DFT results

- α-cristobalite SiO2(101) with 4.9 single silanols per nm², Hf atom (in C6H19HfN4; bonded to 3 N, and to 2 O of the surface) of the adsorbed product of the step O-Hf(NEtMe)3* + N2H4 → O-Hf(NEtMe)2(NHNH2)* + HNEtMe (earlier: Hf(NEtMe)4 binds at O-H and loses NEtMe as HNEtMe), coverage 0.61 per nm²: r2SCAN+rVV10 (remark: the product may have lower forms) shortest bond length Hf-N 2.03 Å, longest bond length Hf-N 2.13 Å, shortest bond length Hf-O (to the surface) 1.97 Å, longest bond length Hf-O (to the surface) 2.38 Å, height above the adsorbate-free surface's top heavy atom 1.3 Å
- bare NiAl(110), Hf atom (bonded to 4 N, and to Ni of the surface) of intact adsorbed Hf(NMe2)4, coverage 1.08 per nm²: r2SCAN+rVV10 shortest bond length Hf-N 2.03 Å, longest bond length Hf-N 2.34 Å, bond length Hf-Ni (to the surface) 2.68 Å, height above the adsorbate-free surface's top heavy atom 2.5 Å
- hydroxylated bixbyite In2O3(111) substrate with 3.4 × 10¹⁴ bridging OH groups/cm², Hf atom (in C6H18HfN3; bonded to 3 N, and to 2 O of the surface) of the adsorbed product of the step O-H* + Hf(NMe2)4 → O-Hf(NMe2)3* + HNMe2, surface coverage 0.56 nm⁻²: r2SCAN+rVV10 (remark: the product may have lower forms) shortest bond length Hf-N 2.02 Å, longest bond length Hf-N 2.19 Å, shortest bond length Hf-O (to the surface) 2.04 Å, longest bond length Hf-O (to the surface) 2.21 Å, height above the adsorbate-free surface's top heavy atom 1.7 Å
- hydroxylated m-HfO2(-111) with terminal and bridging OH coverages of 2.3 and 2.3 nm⁻², Hf atom (in C8H21HfN2O; bonded to 2 N and O, and to 2 O of the surface) of the adsorbed product of the step O-Hf(NEt2)3* + H2O → O-Hf(NEt2)2(OH)* + HNEt2 (earlier: Hf(NEt2)4 binds at O-H and loses NEt2 as HNEt2), surface coverage 0.76 nm⁻²: r2SCAN+rVV10 (remark: the product may have lower forms) shortest bond length Hf-N 2.05 Å, longest bond length Hf-N 2.19 Å, bond length Hf-O 2.06 Å, shortest bond length Hf-O (to the surface) 1.92 Å, longest bond length Hf-O (to the surface) 2.20 Å, height above the adsorbate-free surface's top heavy atom 0.8 Å
- Ge(100)-(2×1), with one OH and one H on each dimer, and every OH on the same side of the row, Hf atom (in C9H24HfN3; bonded to 3 N, and to O of the surface) of the adsorbed product of the step O-H* + Hf(NEtMe)4 → O-Hf(NEtMe)3* + HNEtMe, coverage 0.78 per nm²: r2SCAN+rVV10 (remark: the product may have lower forms) shortest bond length Hf-N 2.01 Å, longest bond length Hf-N 2.08 Å, bond length Hf-O (to the surface) 1.95 Å, height above the adsorbate-free surface's top heavy atom 1.8 Å